Calculations on CF2 adsorbed on bare anatase TiO2(001) (coverage 0.78 per nm², reacted: split into CF (on O and Ti) and F (on Ti), 1 C-F bond opened) with HSE06-D3//r²SCAN+rVV10 (remark: not checked against measurements; the real surface's reconstruction is left out; the surface is metastable, as it has a lower form; other products may be lower) yield a reactive adsorption energy from the gas (negative if exothermic) of -3.67 eV.
With RPBE-D3//r²SCAN+rVV10, we obtain for F2 at the mono-Cl-terminated Si(111) surface, one Cl per topmost Si (coverage 0.87 per nm², reacted: split into 2 × F (on Si), 1 F-F bond opened) (remark: not checked against measurements; other products may be lower) a reactive adsorption energy from the gas (negative if exothermic) of -5.39 eV.
With rev-vdW-DF2//r²SCAN+rVV10, we obtain for Si2Cl6 on GaN(0001), top Ga atoms three-quarters NH2-terminated and one-quarter NH3-terminated (coverage 0.95 per nm², reacted: split into Si2NH2Cl5 (with NH2 from the surface, unbound) and Cl (on Ga), 1 Si-Cl bond opened) (remark: not checked against measurements; the slab has an unscreened polarization field; other products may be lower) a reactive adsorption energy from the gas (negative if exothermic) of -1.48 eV.
Calculations on the N adatom on H-terminated Ge(110), each top Ge atom bearing one H (coverage 0.74 per nm², reacted: NH2 (with H2 from the surface, on Ge)) with RPBE-D3//r²SCAN+rVV10 (remark: not checked against measurements; other products may be lower) yield a reactive adsorption energy from the gas (negative if exothermic) of -5.00 eV.
With HSE06-D3//r²SCAN+rVV10, we obtain for HCOOH on the clean wurtzite ZnO(10-10) surface (coverage 0.75 per nm², reacted: split into CHO2 (on Zn) and H (on O), 1 O-H bond opened) (remark: other products may be lower) a reactive adsorption energy from the gas (negative if exothermic) of -2.33 eV.